NO adsorbed on α-cristobalite SiO2(101) with 2.4 OSiMe3 and 2.4 OH per nm², coverage 0.61 per nm², intact | r2SCAN+rVV10 (remark: one of several forms of this termination; at best metastable, as a reacted form is lower in r2SCAN+rVV10) | slab deformation energy 0.02 eV | adsorbate deformation energy 0.00 eV | interaction energy between the deformed adsorbate and the deformed surface -0.28 eV | nonlocal correlation contribution to the adsorption energy (dispersion) -0.14 eV | change in zero-point energy upon adsorption 0.02 eV | highest adsorbate harmonic frequency 1961 cm⁻¹